Q: What does HISS give for the (100) surface plane of Ba<sub>2</sub>SrCl<sub>6</sub> in Immm (10.1-Å-thick slab)?
A: The valence band maximum below the vacuum level is 7.65 eV.

Task: estimate the optB88-vdW result for a freestanding sheet of SrCdAsI in R-3m (2 layers thick).
Answer: valence band maximum below the vacuum level 5.70 eV

Task: estimate the hybrid DFT (HSE06) result for the (100) surface of Be4CdTe5 in I-4m2 (6.1 Å film).
Answer: valence band maximum below the vacuum level 5.24 eV

Q: What does DFT-LDA give for a freestanding sheet of ZrSn<sub>2</sub>SSe<sub>5</sub> in Cm (1-layer) (remark: doubtful)?
A: The valence band maximum below the vacuum level is 6.09 eV.

Q: What does DFT-LDA give for the (11-20) surface of InAlBP3 in P3m1 (3.7 Å film)?
A: The valence band maximum below the vacuum level is 5.75 eV.

Task: estimate the DFT-LDA result for the (110) surface plane of BaSrCdAs<sub>2</sub> in Cmc2<sub>1</sub> (8.7-Å-thick slab).
Answer: valence band maximum below the vacuum level 3.17 eV

Task: estimate the hybrid DFT (HSE06) result for the (100) surface plane of SrTe<sub>3</sub> in P-42<sub>1</sub>m (15.5-Å-thick slab).
Answer: valence band maximum below the vacuum level 5.43 eV

Task: estimate the revTPSS result for the (010) surface of PbSO3 in P21/m (10.6 Å film).
Answer: valence band maximum below the vacuum level 6.10 eV

Task: estimate the DFT (r2SCAN) result for the (100) surface plane of Ge<sub>3</sub>Si<sub>2</sub>C in I-4m2 (7.4-Å-thick slab passivated with hydrogen).
Answer: valence band maximum below the vacuum level 4.14 eV

Q: What does N12-SX give for the (10-10) surface plane of RbTlI<sub>2</sub> in R-3m (7.2-Å-thick slab)?
A: The valence band maximum below the vacuum level is 4.76 eV.

In the lab, CuI (F-43m) shows an ionisation energy of 6 eV (photoemission threshold).
Task: estimate the r2SCAN+D3(BJ) result for a sheet of CuI in P-3m1 (1 layer).
Answer: valence band maximum below the vacuum level 4.92 eV

Q: What does rVV10 give for a freestanding sheet of ThOHCl in R-3m (2 layers thick)?
A: The valence band maximum below the vacuum level is 7.87 eV.

Q: What does vdW-DF3-opt1 give for a freestanding sheet of VSe<sub>2</sub>H in R3m (2 layers thick)?
A: The valence band maximum below the vacuum level is 5.76 eV.

Q: What does HSE12 give for the (001) surface of alpha-cristobalite BeF2 in P41212 (5.0 Å film)?
A: The valence band maximum below the vacuum level is 11.48 eV.

Task: estimate the vdW-DF2 result for a (110)-cut slab of PbO<sub>2</sub> (approximately 9 Å thick, with Se on the outermost O sites).
Answer: valence band maximum below the vacuum level 6.61 eV

Q: What does N12-SX give for the (11-20) surface of Rb4SeTe in R-3m (8.7 Å film)?
A: The valence band maximum below the vacuum level is 3.71 eV.

Task: estimate the hybrid DFT (HSE06) result for a freestanding sheet of Sc<sub>2</sub>Bi<sub>2</sub>Sb<sub>2</sub>Te<sub>9</sub>.
Answer: valence band maximum below the vacuum level 5.46 eV

Q: What does DFT (r2SCAN) give for the (110) surface plane of GeSi<sub>2</sub> in I4<sub>1</sub>/amd (8.3-Å-thick slab passivated with hydrogen)?
A: The valence band maximum below the vacuum level is 5.17 eV.

Q: What does HISS give for the (11-20) surface plane of KNaPH in P3m1 (14.9-Å-thick slab)?
A: The valence band maximum below the vacuum level is 3.34 eV.

Q: What does r2SCAN+D3(BJ) give for a freestanding sheet of MgWO<sub>4</sub> in C2/c (1-layer)?
A: The valence band maximum below the vacuum level is 8.79 eV.

Task: estimate the TASK result for the (11-20) surface plane of CsTlTe in P3m1 (9.9-Å-thick slab).
Answer: valence band maximum below the vacuum level 3.41 eV

Task: estimate the r2SCAN+D3(BJ) result for the (100) surface plane of Na<sub>2</sub>CN<sub>2</sub> in C2/m (7.1-Å-thick slab).
Answer: valence band maximum below the vacuum level 4.17 eV

Task: estimate the hybrid DFT (HSE06) result for the (010) surface plane of MgSiPAs in Cc (8.3-Å-thick slab).
Answer: valence band maximum below the vacuum level 5.64 eV

Q: What does TM give for the (110) surface plane of monoclinic HfO<sub>2</sub> in P2<sub>1</sub>/c (3.6-Å-thick slab)?
A: The valence band maximum below the vacuum level is 6.57 eV.